Simulation summary

Sn4As3 [R-3m]; r2SCAN+rVV10; crystal density 6.66 g/cm^3; energy relative to competing phases -7 meV atom⁻¹; cohesive energy of the solid 3.38 eV per atom; density of states at the Fermi energy 0.26 per eV per atom
Rh2ZrGa [I4/mmm]; r²SCAN; crystal density 9.82 g/cm^3; energy relative to competing phases -63 meV atom⁻¹; cohesive energy of the solid 5.80 eV per atom; density of states at the Fermi energy 0.26 per eV per atom
AlZnIr2 [P4/mmm]; r²SCAN; crystal density 14.73 g/cm^3; energy relative to competing phases -4 meV atom⁻¹; cohesive energy of the solid 5.51 eV per atom; density of states at the Fermi energy 0.21 per eV per atom
CrInMgSe4 [Imma]; r²SCAN; crystal density 5.02 g/cm^3; energy relative to competing phases 30 meV atom⁻¹; cohesive energy of the solid 3.48 eV per atom
IrLa3Ge2 [Pnma]; PBEsol; crystal density 8.15 g/cm^3; energy relative to competing phases -12 meV atom⁻¹; density of states at the Fermi energy 0.35 per eV per atom
ordered inverse spinel manganese orthotitanate; r2SCAN+U; crystal density 4.51 g/cm^3; energy relative to competing phases 0 meV atom⁻¹; vs lab value: density 4.49 g/cm³ (α, slowly cooled)
HfAs2 (hafnium diarsenide) [P4/nmm]; r²SCAN; crystal density 9.63 g/cm^3; energy relative to competing phases 21 meV atom⁻¹; cohesive energy of the solid 4.85 eV per atom; density of states at the Fermi energy 0.34 per eV per atom
Nb2BN [Cmcm]; PBEsol; crystal density 8.06 g/cm^3; energy relative to competing phases 13 meV atom⁻¹; density of states at the Fermi energy 0.27 per eV per atom; vs lab value: density 7.85 g/cm³ (orthorhombic, powder, X-ray density, nitrogen-deficient Nb2BN(1-x), X-ray diffraction)